First-principles data

Q: What does GGA-PBE give for T2-MgAl2C2 in P-3m1 (+1.2% biaxial strain in the (0001) plane)?
A: The hole mass (harmonic mean over directions) is 0.620 m_e, the energy relative to the unstrained cell is 4.088 meV/atom and the mean in-plane stress, positive in tension is 4.458 GPa.

Q: What does SCAN give for ordered In0.4Ga0.4Al0.2P in No. 160 (under 1.5 GPa)?
A: The hole mass (harmonic mean over directions) is 0.255 m_e.

Q: What does LDA give for Mg3SSeTe in No. 156?
A: The hole mass (harmonic mean over directions) is 0.450 m_e.

Q: What does GGA-PBE give for AgNO3 in No. 160 (remark: doubtful)?
A: The hole mass (harmonic mean over directions) is 2.394 m_e.

Q: What does PBE+SOC give for CaCl2-type CaBr2 in No. 58?
A: The hole mass (harmonic mean over directions) is 0.846 m_e.

Task: estimate the GGA-PBE result for Rb2TaNbO6 in Pmm2 (at 10 GPa) (remark: doubtful).
Answer: hole mass (harmonic mean over directions) 1.409 m_e

Task: estimate the GGA-PBEsol result for Sr2PbTiO6 in No. 87 (remark: doubtful).
Answer: hole mass (harmonic mean over directions) 2.419 m_e

Task: estimate the GGA-PBEsol result for MgCd3Zn3Se7 in No. 160 (under biaxial strain of +1.5% in the (0001) plane).
Answer: hole mass (harmonic mean over directions) 0.241 m_e, energy relative to the unstrained cell 3.010 meV/atom and mean in-plane stress, positive in tension 1.377 GPa